Hg(OH)F (P212121), (010) surface by r2SCAN+rVV10 → semilocal ionization energy 6.93 eV, semilocal EA 5.36 eV
Rb2LiCuGa2Al2S8 (C2/c, #15) by r2SCANh → magnetic moment 0.0 Bohr magnetons per atom
ZrCl2 (P63/mmc, #194) by r2SCAN+D4 → magnetic moment 0.0 Bohr magnetons per atom
Ni6P2S (P-62m, #189) by r2SCAN+rVV10 → magnetic moment 0.0 Bohr magnetons per atom
cubic Laves phase TaCr2 (110), nonmagnetic calculation by DFT (r2SCAN) → γ_surf 3.5 J/m²
MgAl2O4 (Cm, #8) by DFT (r2SCAN) → magnetic moment 0.0 Bohr magnetons per atom
SrRh (010) (Cmcm, #63) by DFT (r2SCAN) → work function Φ 2.4 eV
Gd7ZrTa8O32 (C2, #5) by hybrid DFT (HSE06) → calculated E_gap 0.7 eV
Ba2NiPtO6 (P-3m1, #164) by r2SCAN+U → mean atomic volume 14 Å³ per atom
Ra4TiO6 (Amm2, #38) by DFT (r2SCAN) → B0 73 GPa
BeP2 (I41/amd, #141) by r2SCAN+rVV10 → magnetic moment 0.0 Bohr magnetons per atom
Ni16CrSi7O32 (Cm) by r2SCAN+U → formation energy -2.0 eV/atom